Computed values

* 4H-SiC (P63mc), Cl on C's site next to P on C's site, 4H polytype, charge -1, spin 1/2, on the hexagonal site of C and the quasi-cubic site of C, about C1 symmetry, nucleus: Si with 4 C at 1.88 to 1.89 Å, 2.68 Å from the atom with the most spin: HSE06 (remark: probably depends on the cell's size; rough, as it's sensitive to the k-mesh; the isotropic part lacks core polarization) smallest-magnitude principal value of the ²⁹Si hyperfine tensor -36.0 MHz, intermediate-magnitude principal value of the ²⁹Si hyperfine tensor -36.2 MHz, largest-magnitude principal value of the ²⁹Si hyperfine tensor -41.5 MHz